Crystal  Symmetry  Theory  Shear modulus [GPa]  Young's modulus [GPa]
NiRhAs  P4/nmm, tetragonal  r2SCAN  71  192
Cu3Au-type PaIr3  -  r²SCAN+rVV10  144  370
V4GaC3  P63/mmc, hexagonal  LDA  185  448
Sr5FeMo4O15  C2/m, monoclinic  r2SCAN  91  235